Calculated properties

formula, case, method, remark, lower limit of log10 of the uptake rate on Mo(110) over that on AlN (250 °C), upper limit of log10 of the uptake rate on Mo(110) over that on AlN (250 °C)
"bare Mo(110) versus AlN(0001), with NH2 on three in four of the top Al atoms and NH3 on the rest", "initial uptake of MoO2Cl2 after the inhibitor butylphosphonic acid (100 Pa; a full layer wherever it stays), precursor at 10 Pa", transition-state theory on r²SCAN+rVV10 (no better than guessing on published processes), "this method missed its lab check on sticking probabilities; first steps on ideal surfaces, not a film's selectivity; the limits are for a further step that takes 1 s or no time; this approach missed its lab check on selectivity", -21.7, -18.4